Calculations on Ca2AgSn (Fm-3m) with PBEsol yield a density of states within about 0.2 eV of the Fermi level of 0.428 states/eV per atom, a mean Fermi velocity of 5.840 10⁵ m/s, a Drude plasma energy (mean over directions) of 4.238 eV and a resistivity times mean free path, ρλ (mean over directions) of 17.07 10⁻¹⁶ Ω m².
With LDA, we obtain for Ga3Al3TeSe2S3 (P31m) (+2% biaxial strain in the (0001) plane, other dimensions held) an energy relative to the unstrained cell of 6.846 meV/atom and a mean in-plane stress, positive in tension of 2.357 GPa.